Relaxed structures from a DFT study of the ligand transfer F* + AlCl(CH3)2 → Cl* + AlF(CH3)2, which hands Cl to a top Ga atom (originally bonded to 3 F and 2 O; already with 1 Cl in place of as many F) on fluorinated β-Ga2O3(010), with 11.6 F per nm²

They can include metastable forms and reference structures, such as a clean host or a free molecule. Learned potentials proposed many of the starting structures, and made any amorphous part.

A slab (AlC2Cl2F31Ga48H6O56), relaxed in r2SCAN+rVV10 with the first 48 atoms held:
146
Lattice="11.595 0 0 -2.9132 11.8541 0 0 0 30" pbc="T T F"
F 0.421 1.846 6.002
F 6.207 1.847 6.006
F 2.45 10.017 6.001
F 8.243 10.016 6
F 1.438 5.93 6.186
F 7.235 5.929 6.186
F 4.337 5.929 6.371
F 10.134 5.93 6.371
Ga 0.072 5.023 7.224
Ga 5.868 5.022 7.224
Ga 2.802 6.839 7.224
Ga 8.6 6.838 7.224
F 1.545 0.019 7.572
F 7.342 0.02 7.572
Ga 1.18 1.976 7.566
Ga 6.975 1.976 7.567
O 1.456 3.825 7.609
F 4.438 3.794 7.647
O 7.253 3.825 7.608
F 10.237 3.793 7.646
O 1.418 8.035 7.608
O 7.216 8.034 7.609
F -1.565 8.067 7.646
F 4.232 8.066 7.645
Ga 1.692 9.885 7.566
Ga 7.489 9.884 7.566
F 1.327 11.842 7.574
F 7.126 11.844 7.573
O 0.003 5.939 8.832
O 2.871 5.923 8.832
O 5.801 5.938 8.832
O 8.669 5.922 8.832
O 2.711 2.022 8.922
O 8.508 2.022 8.923
Ga 2.882 4.02 8.894
Ga 8.68 4.019 8.893
Ga -0.009 7.841 8.893
Ga 5.79 7.84 8.894
O 0.161 9.838 8.921
O 5.959 9.839 8.92
Ga 4.268 1.071 9.055
Ga 10.066 1.071 9.054
O 0.104 1.823 9.086
O 5.9 1.823 9.087
O 2.77 10.037 9.085
O 8.567 10.038 9.085
Ga -1.396 10.79 9.053
Ga 4.402 10.79 9.053
Ga 5.763 4.836 10.312
Ga -0.041 4.855 10.329
Ga 2.902 7.026 10.303
Ga 8.713 7.007 10.326
O 4.155 3.962 10.378
O 9.953 3.966 10.377
O -1.281 7.893 10.379
O 4.512 7.897 10.365
O 7.332 3.834 10.473
O 1.535 3.855 10.467
O 1.338 8.028 10.47
O 7.133 8.008 10.462
O 4.255 0.072 10.596
O 10.062 0.056 10.582
Ga 7.141 1.837 10.569
Ga 1.341 1.864 10.556
Ga 1.536 10.017 10.567
Ga 7.326 10.003 10.555
O -1.398 11.809 10.58
O 4.411 11.778 10.613
O 2.814 5.999 11.837
Ga 2.971 4.086 11.89
Ga 8.777 4.059 11.898
O 0.069 5.887 11.862
O 5.853 5.854 11.857
O 8.614 5.977 11.859
Ga -0.11 7.804 11.907
Ga 5.698 7.772 11.859
O 2.779 2.097 11.99
O 8.584 2.067 11.996
O 0.076 9.796 11.98
O 5.879 9.77 12.001
Ga 10.156 1.075 12.123
O 5.983 1.912 12.09
O 0.155 1.976 12.065
O 2.691 9.936 12.098
O 8.504 9.889 12.063
Ga -1.497 10.789 12.119
Ga 4.35 1.085 12.151
Ga 4.309 10.792 12.198
Ga 2.804 7.039 13.339
O 4.454 7.756 13.347
O 4.191 4.139 13.387
O 10.02 4.132 13.378
Ga 5.856 4.807 13.369
Ga 0.043 4.909 13.413
Ga 8.663 6.971 13.403
O -1.314 7.732 13.397
Ga 1.409 1.928 13.544
O 1.594 3.946 13.526
O 7.419 3.892 13.516
O 7.089 7.909 13.474
O 1.257 7.98 13.502
Ga 7.232 9.938 13.538
O 1.42 0.021 13.606
Ga 7.227 1.859 13.604
Ga 1.402 9.986 13.57
O 7.195 11.838 13.608
O 4.276 0.033 13.666
O 4.358 11.8 13.762
F 5.647 2.191 14.701
F -0.129 2.152 14.795
O 2.796 2.158 14.841
F 2.788 5.976 14.833
Ga 5.619 7.837 14.776
F 8.752 9.7 14.781
O -0.021 9.772 14.849
F 2.956 9.779 14.798
O 8.661 2.105 14.861
Ga 8.937 3.947 14.886
Ga 3.089 4 14.894
F 5.91 5.927 14.855
F 8.548 5.897 14.885
F 0.103 5.964 14.921
O 5.876 9.651 14.892
Ga -0.244 7.922 14.961
Ga 10.054 0.911 15.214
Ga -1.451 10.935 15.206
Ga 4.123 0.971 15.273
Ga 4.492 10.83 15.407
H 1.873 7.997 15.9
F 8.613 11.842 16.063
F 2.641 0.047 16.278
F -1.328 7.806 16.338
F 5.889 11.838 16.292
F 4.748 7.492 16.387
F 9.685 4.1 16.457
Cl 5.606 0.266 16.742
Cl 3.823 4.182 16.902
C 1.811 7.989 16.994
F 4.263 9.868 17.078
H 1.405 7.032 17.327
H 1.145 8.791 17.321
Al 3.66 8.275 17.607
C 4.311 7.884 19.381
H 5.374 8.112 19.491
H 4.177 6.827 19.627
H 3.777 8.457 20.144

A slab (AlC2Cl2F31Ga48H6O56), relaxed in r2SCAN+rVV10 with the first 48 atoms held:
146
Lattice="11.595 0 0 -2.9132 11.8541 0 0 0 30" pbc="T T F"
F 0.421 1.846 6.002
F 6.207 1.847 6.006
F 2.45 10.017 6.001
F 8.243 10.016 6
F 1.438 5.93 6.186
F 7.235 5.929 6.186
F 4.337 5.929 6.371
F 10.134 5.93 6.371
Ga 0.072 5.023 7.224
Ga 5.868 5.022 7.224
Ga 2.802 6.839 7.224
Ga 8.6 6.838 7.224
F 1.545 0.019 7.572
F 7.342 0.02 7.572
Ga 1.18 1.976 7.566
Ga 6.975 1.976 7.567
O 1.456 3.825 7.609
F 4.438 3.794 7.647
O 7.253 3.825 7.608
F 10.237 3.793 7.646
O 1.418 8.035 7.608
O 7.216 8.034 7.609
F -1.565 8.067 7.646
F 4.232 8.066 7.645
Ga 1.692 9.885 7.566
Ga 7.489 9.884 7.566
F 1.327 11.842 7.574
F 7.126 11.844 7.573
O 0.003 5.939 8.832
O 2.871 5.923 8.832
O 5.801 5.938 8.832
O 8.669 5.922 8.832
O 2.711 2.022 8.922
O 8.508 2.022 8.923
Ga 2.882 4.02 8.894
Ga 8.68 4.019 8.893
Ga -0.009 7.841 8.893
Ga 5.79 7.84 8.894
O 0.161 9.838 8.921
O 5.959 9.839 8.92
Ga 4.268 1.071 9.055
Ga 10.066 1.071 9.054
O 0.104 1.823 9.086
O 5.9 1.823 9.087
O 2.77 10.037 9.085
O 8.567 10.038 9.085
Ga -1.396 10.79 9.053
Ga 4.402 10.79 9.053
Ga -0.038 4.844 10.316
Ga 5.753 4.845 10.319
Ga 2.913 7.017 10.316
Ga 8.71 7.015 10.319
O 4.152 3.958 10.378
O 9.951 3.965 10.375
O -1.281 7.898 10.375
O 4.517 7.9 10.371
O 1.529 3.834 10.472
O 7.332 3.85 10.465
O 1.337 8.014 10.464
O 7.141 8.024 10.471
O 4.265 0.058 10.586
O 10.057 0.068 10.593
Ga 1.345 1.843 10.565
Ga 7.14 1.858 10.556
Ga 1.528 10.004 10.555
Ga 7.336 10.013 10.566
O -1.39 11.784 10.606
O 4.407 11.802 10.586
O 5.862 5.883 11.846
O 2.814 5.973 11.838
Ga 2.972 4.056 11.9
Ga 8.767 4.085 11.887
O 0.051 5.865 11.856
O 8.617 6.003 11.865
Ga -0.102 7.783 11.89
Ga 5.699 7.798 11.885
O 2.786 2.063 11.987
O 8.577 2.085 11.99
O 0.09 9.783 12
O 5.885 9.791 11.989
Ga 4.359 1.067 12.137
Ga 10.148 1.08 12.144
O 0.184 1.911 12.095
O 5.956 1.961 12.065
O 2.714 9.899 12.061
O 8.495 9.933 12.095
Ga 4.312 10.791 12.134
Ga -1.482 10.79 12.178
O 4.207 4.144 13.384
O 10.009 4.101 13.361
Ga 0.055 4.83 13.373
Ga 5.841 4.887 13.383
Ga 2.837 6.978 13.366
Ga 8.627 7.026 13.391
O 4.465 7.734 13.358
O -1.337 7.778 13.378
Ga 7.21 1.924 13.544
O 1.613 3.903 13.513
O 7.398 3.944 13.493
O 1.275 7.908 13.475
O 7.067 7.963 13.523
Ga 1.466 9.932 13.542
O 7.244 0.009 13.639
Ga 1.43 1.865 13.585
Ga 7.226 9.983 13.572
O 1.417 11.846 13.64
O 10.091 0.041 13.671
O -1.445 11.795 13.743
F -0.121 2.117 14.785
O 2.856 2.137 14.805
F 5.673 2.142 14.764
F 3.015 9.689 14.752
F 8.724 9.827 14.829
O 8.561 2.182 14.87
Ga 3.125 3.978 14.904
Ga 8.908 4.013 14.869
F 0.107 5.897 14.868
F 2.769 5.94 14.874
F 5.91 5.949 14.88
F 8.582 5.943 14.879
Ga -0.202 7.829 14.872
Ga 5.542 7.896 14.875
O 0.158 9.662 14.896
O 5.821 9.739 14.853
Ga 4.208 0.954 15.232
Ga 9.923 1.024 15.243
Ga 4.438 10.909 15.236
Ga -1.233 10.761 15.319
F 8.623 0.028 16.253
F 2.857 0.084 16.25
F 9.724 4.083 16.414
F -1.039 7.7 16.397
F 4.76 7.761 16.431
F 11.079 0.443 16.586
Cl 2.834 11.825 16.678
Cl 3.947 4.079 16.876
F -1.839 10.408 17.049
H 6.761 9.47 17.46
Al 8.518 11.237 18.058
C 7.053 10.012 18.363
H 6.159 10.521 18.735
H 1.458 1.195 18.831
H 7.32 9.259 19.111
C 0.738 0.535 19.322
H 0.041 1.171 19.874
H -1.622 11.808 20.065

A slab (Cl2F30Ga48O56), relaxed in r2SCAN+rVV10 with the first 48 atoms held:
136
Lattice="11.595 0 0 -2.9132 11.8541 0 0 0 30" pbc="T T F"
F 0.421 1.846 6.002
F 6.207 1.847 6.006
F 2.45 10.017 6.001
F 8.243 10.016 6
F 1.438 5.93 6.186
F 7.235 5.929 6.186
F 4.337 5.929 6.371
F 10.134 5.93 6.371
Ga 0.072 5.023 7.224
Ga 5.868 5.022 7.224
Ga 2.802 6.839 7.224
Ga 8.6 6.838 7.224
F 1.545 0.019 7.572
F 7.342 0.02 7.572
Ga 1.18 1.976 7.566
Ga 6.975 1.976 7.567
O 1.456 3.825 7.609
F 4.438 3.794 7.647
O 7.253 3.825 7.608
F 10.237 3.793 7.646
O 1.418 8.035 7.608
O 7.216 8.034 7.609
F -1.565 8.067 7.646
F 4.232 8.066 7.645
Ga 1.692 9.885 7.566
Ga 7.489 9.884 7.566
F 1.327 11.842 7.574
F 7.126 11.844 7.573
O 0.003 5.939 8.832
O 2.871 5.923 8.832
O 5.801 5.938 8.832
O 8.669 5.922 8.832
O 2.711 2.022 8.922
O 8.508 2.022 8.923
Ga 2.882 4.02 8.894
Ga 8.68 4.019 8.893
Ga -0.009 7.841 8.893
Ga 5.79 7.84 8.894
O 0.161 9.838 8.921
O 5.959 9.839 8.92
Ga 4.268 1.071 9.055
Ga 10.066 1.071 9.054
O 0.104 1.823 9.086
O 5.9 1.823 9.087
O 2.77 10.037 9.085
O 8.567 10.038 9.085
Ga -1.396 10.79 9.053
Ga 4.402 10.79 9.053
Ga 5.763 4.847 10.322
Ga -0.035 4.851 10.324
Ga 2.908 7.013 10.32
Ga 8.707 7.009 10.323
O 4.155 3.972 10.381
O 9.956 3.969 10.373
O -1.284 7.893 10.373
O 4.515 7.89 10.374
O 7.334 3.844 10.471
O 1.539 3.852 10.471
O 1.337 8.017 10.47
O 7.132 8.009 10.468
O 4.263 0.067 10.596
O 10.062 0.058 10.584
Ga 1.345 1.862 10.556
Ga 7.138 1.852 10.563
Ga 1.533 10.009 10.563
Ga 7.328 10.001 10.558
O -1.392 11.803 10.583
O 4.408 11.794 10.594
Ga 2.983 4.082 11.902
Ga 8.784 4.07 11.891
O 0.064 5.879 11.862
O 5.86 5.863 11.868
O 2.81 5.995 11.864
O 8.607 5.983 11.861
Ga -0.112 7.792 11.891
Ga 5.69 7.778 11.89
O 2.79 2.089 11.983
O 8.588 2.08 11.984
O 0.084 9.782 11.983
O 5.883 9.774 11.988
Ga 4.36 1.08 12.148
Ga 10.16 1.079 12.124
O 5.972 1.946 12.085
O 0.165 1.969 12.069
O 2.699 9.914 12.083
O 8.505 9.89 12.07
Ga -1.489 10.779 12.122
Ga 4.311 10.778 12.144
O 4.211 4.124 13.396
O 10.022 4.115 13.367
Ga 5.855 4.849 13.399
Ga 0.055 4.876 13.4
Ga 2.814 7.017 13.39
Ga 8.619 6.987 13.398
O -1.35 7.75 13.367
O 4.454 7.75 13.366
Ga 1.433 1.918 13.542
O 1.612 3.926 13.529
O 7.414 3.902 13.532
O 7.061 7.936 13.519
O 1.256 7.962 13.529
Ga 7.237 9.94 13.548
O 1.451 0.012 13.609
Ga 7.245 1.899 13.569
Ga 1.43 9.96 13.57
O 7.219 11.845 13.612
O 4.32 0.008 13.658
O 4.359 11.848 13.655
O 2.84 2.125 14.821
F 5.681 2.115 14.777
O 8.674 2.099 14.847
F -0.106 2.155 14.8
F 3.003 9.737 14.779
F 8.781 9.704 14.799
Ga 8.944 3.948 14.884
Ga 3.121 3.975 14.913
F 2.772 5.944 14.873
F 5.899 5.935 14.882
F 8.583 5.909 14.88
F 0.087 5.955 14.883
Ga -0.274 7.915 14.885
Ga 5.54 7.882 14.878
O 5.844 9.724 14.858
O 0.003 9.763 14.851
Ga 10.082 0.918 15.218
Ga -1.408 10.943 15.217
Ga 4.181 0.939 15.262
Ga 4.495 10.919 15.258
F 11.589 0.003 16.067
F 2.76 0.035 16.281
F 5.907 11.833 16.28
F -1.04 7.779 16.446
F 4.76 7.763 16.436
F 9.697 4.087 16.451
Cl 2.88 11.853 16.693
Cl 3.91 4.074 16.896
